fluorinated alpha-Al2O3(0001), 10.2 F/nm², reaction Al(C2H5)2* + F* + C2H6(g) → Al(C2H5)3* + HF(g) at a top Al atom (originally bonded to 3 F and 3 O), reconstructed surface, 1.37 nm² cell / HSE06-D3(BJ)//r2SCAN+rVV10 (remark: not checked against measurements; a state may be metastable; the starting site has a lower form; the surface has many rebuilt forms, and lower ones may exist) / ligand-uptake reaction energy: 2.29 eV
β-phase ZrF4(100) with a single added ZrF4 unit, reaction Zr(NMe2)* + F* + HNMe2(g) → Zr(NMe2)2* + HF(g) at the added Zr atom (originally bonded to 6 F), simulation cell with a 1.54 nm² cross-section parallel to the surface / RPBE//r2SCAN+rVV10 (remark: not checked against measurements; a state may be metastable) / ligand-uptake reaction energy: 1.42 eV
amorphous-state GaF3, reaction Ga(CH3)* + F* + Al(CH3)3(g) → Ga(CH3)2* + AlF(CH3)2(g) at a top Ga atom (originally bonded to 5 F), simulation cell with a 1.39 nm² cross-section parallel to the surface / HSE06-D3(BJ)//r2SCAN+rVV10 (remark: not checked against measurements; a state may be metastable; one site of one small amorphous model) / ligand-uptake reaction energy: -0.28 eV
fluorinated monoclinic HfO2(-111), with 18.3 F per nm², reaction Hf(dmae)* + F* + Hdmae(g) → Hf(dmae)2* + HF(g) (dmae = 2-dimethylaminoethoxide) at a top Hf atom (originally bonded to already come out onto the surface, 6.3 Å from its site, and has 6 F), in a rebuilt form of the surface, 1.31 nm² cell / rev-vdW-DF2//r2SCAN+rVV10 (remark: not checked against measurements; includes a rearrangement of the surface; the last uptake includes an O atom's return to its site; the surface has many rebuilt forms, and lower ones may exist; the surface is metastable, as it has a lower form) / ligand-uptake reaction energy: -0.81 eV
(100)-oriented HfF4 surface, reaction HfCl3* + F* + HCl(g) → HfCl4* + HF(g) at a top Hf atom (originally bonded to 6 F), simulation cell with a 1.52 nm² cross-section parallel to the surface / RPBE//r2SCAN+rVV10 (remark: not checked against measurements; a state may be metastable) / ligand-uptake reaction energy: 0.92 eV
amorphous-state AlF3, reaction AlCl* + F* + SiCl4(g) → AlCl2* + SiFCl3(g) at a top Al atom (originally bonded to 5 F), simulation cell with a 1.39 nm² cross-section parallel to the surface / RPBE//r2SCAN+rVV10 (remark: not checked against measurements; one site of one small amorphous model) / ligand-uptake reaction energy: 0.03 eV
amorphous-state HfF4, reaction HfI2* + F* + HI(g) → HfI3* + HF(g) at a top Hf atom (originally bonded to 6 F), simulation cell with a 1.39 nm² cross-section parallel to the surface / RPBE//r2SCAN+rVV10 (remark: not checked against measurements; a state may be metastable; one site of one small amorphous model) / ligand-uptake reaction energy: 0.95 eV